Computed values

With Eliashberg theory (on r2SCAN's linear response, with PBEsol's spin-orbit correction), we obtain for NaTl2Pb in I4/mmm a coherence length without defects in r2SCAN, with any correction for spin-orbit coupling of 153 nm, a product of λ and the phonons' mean square energy of 28.7 meV² and a logarithmic mean energy of the phonons that couple in r2SCAN, with any correction for spin-orbit coupling of 4.0 meV.

With Eliashberg theory (on r2SCAN's linear response, with PBEsol's spin-orbit correction), we obtain for HfZrN in P3m1 a coherence length without defects in r2SCAN, with any correction for spin-orbit coupling of 37 nm, a product of λ and the phonons' mean square energy in r2SCAN, with any correction for spin-orbit coupling of 572 meV² and a logarithmic mean energy of the phonons that couple in r2SCAN, with any correction for spin-orbit coupling of 18.3 meV.

Calculations on B1 TaC with Eliashberg theory (on r2SCAN's linear response, with PBEsol's spin-orbit correction) yield a coherence length without defects in r2SCAN, with any correction for spin-orbit coupling of 54 nm, a product of λ and the phonons' mean square energy in r2SCAN, with any correction for spin-orbit coupling of 1249 meV² and a logarithmic mean energy of the phonons that couple of 19.5 meV.

Calculations on Y2ReAl3 in R-3m (spin-orbit: if heavy) with Eliashberg theory (on r2SCAN's linear response, with PBEsol's spin-orbit correction) yield a coherence length without defects in r2SCAN, with any correction for spin-orbit coupling of 237 nm, a spread of the superconducting gap over the Fermi surface in r2SCAN, with any correction for spin-orbit coupling of 54 % and a product of λ and the phonons' mean square energy of 189 meV².

Calculations on HfTa2N in P4/nmm with Eliashberg theory (on r2SCAN's linear response, with PBEsol's spin-orbit correction) yield a coherence length without defects in r2SCAN, with any correction for spin-orbit coupling of 167 nm, a product of λ and the phonons' mean square energy in r2SCAN, with any correction for spin-orbit coupling of 272 meV² and a logarithmic mean energy of the phonons that couple of 14.2 meV.

Calculations on HgPb4 in I4/m (spin-orbit: if heavy) with Eliashberg theory (on r2SCAN's linear response, with PBEsol's spin-orbit correction) yield a coherence length without defects in r2SCAN, with any correction for spin-orbit coupling of 41 nm, a spread of the superconducting gap over the Fermi surface in r2SCAN, with any correction for spin-orbit coupling of 18 % and a product of λ and the phonons' mean square energy in r2SCAN, with any correction for spin-orbit coupling of 44 meV².

Calculations on Sn5Se6 in C2/m with Eliashberg theory (on r2SCAN's linear response, with PBEsol's spin-orbit correction) yield a coherence length without defects in r2SCAN, with any correction for spin-orbit coupling of 73 nm, a product of λ and the phonons' mean square energy in r2SCAN, with any correction for spin-orbit coupling of 93 meV² and a logarithmic mean energy of the phonons that couple of 9.2 meV.